DFT results

hydroxylated α-Al2O3(0001), with 15.3 bridging OH per nm², band of the symmetric C-H stretch of CH2 bonded to C and Ru (2 modes per cell) at the reacting site after the step Ru(dmbd)(CO)3 → Ru(dmbd)(CO)2* + CO (dmbd = 2,3-dimethylbutadiene), 1.4 nm² cell | r2SCAN+rVV10 (remark: such values missed their lab check in r2SCAN+rVV10; the product may have lower forms) | lower end of the band's harmonic frequency range: 3068 1/cm | ω_harm (highest mode of the band): 3074 1/cm
α-quartz SiO2(10-10) with 7.6 vicinal silanols per nm², after replacing 7.6 OH per nm² by F, reaction OH(surface) + HF(g) → F(surface) + H2O(g), 1.31 nm² cell | HSE06//r2SCAN+rVV10 (remark: not checked against measurements) | mean differential reaction energy over the range from zero to this coverage: -0.23 eV | ΔEr averaged over the coverage interval starting at 5.4 nm⁻² and ending at this coverage: -0.26 eV